Simulation summary

Formula; Symmetry; System; Functional; Result
2H-carborundum; #186; -1.5% equibiaxial strain in (10-10); DFT-PBEsol; "energy relative to the unstrained cell 8.314 meV/atom; mean in-plane stress, positive in tension -8.697 GPa"
ε-dititanium nitride; -; ε = +2.4% along [110], all other strain components zero; GFN1-xTB (tight binding); "energy relative to the unstrained cell 5.043 meV/atom; uniaxial stress, positive in tension 4.978 GPa"